Computed values

With DFT-HSE06, we obtain for Al1 Ir1 Rh1 Zn1 (F-43m) a bulk modulus of 225 GPa.
With r2SCAN+rVV10+SOC, we obtain for Li2SnI6 (R-3) a hole effective mass mh* harmonically averaged over directions of 0.618 m_0.
With r2SCAN+D3(BJ), we obtain for Bi2 In2 Se5 (P-3m1) a unit-cell parameter a of 4.148 Å, a cell parameter along the c axis of 16.37 Å, a ρ of 7.098 g/cm3 and a ⟨dNN⟩ of 2.875 Å.
Calculations on Hf3 Mn2 Pd1 (P4/mmm) with DFT-HSE06 yield a computed VBM–CBM gap of 0.00 eV.
With DFT (LDA), we obtain for Ga1 Ge1 O3 (P-31m) a c13 of 73.01 GPa, a c33 of 188.9 GPa, a c44 of 41.00 GPa, a polycrystalline Poisson's ratio ν (Hill average) of 0.299, a longitudinal sound speed in the polycrystalline material of 6.476 km/s and a transverse sound velocity vt of the polycrystalline aggregate of 3.466 km/s.
Calculations on Mg1 S1 (R3m) with DFT-HSE06 yield a computed smallest valence-to-conduction band gap at the same k-point of 4.542 eV.
Calculations on Ag2 F1 O2 Rh1 (P-3m1) with B3LYP yield a computed VBM–CBM gap of 1.46 eV.
Calculations on Br6 Cs2 Mn1 Pb1 (P-3m1) with DFT-HSE06 (remark: without LO-TO splitting) yield a highest-frequency Γ mode without LO–TO splitting of 178 cm⁻¹.
With MACE-MPA-0 (machine-learned potential), we obtain for Hf2 In1 Nb1 (Cmmm) a mean atomic volume of 21.1 Å^3/atom.
Calculations on Al2 In1 N3 (P3m1) (+1.5% uniaxial strain parallel to [0001]) with DFT-PBEsol yield a mean atomic volume of 12.2 Å^3/atom.
Calculations on Cu2 Ge1 S3 (Imm2) (-1.2% uniaxial strain parallel to [001]) with CHGNet 0.3.0 (machine-learned potential) yield a lowest zone-center optical phonon frequency (negative if imaginary) of 54.65 cm⁻¹.
With HSE06+BSE, we obtain for Hf1 O4 Sn1 (C2/c) an index of refraction n at a wavelength of 589 nm accounting for electron-hole attraction of 2.198.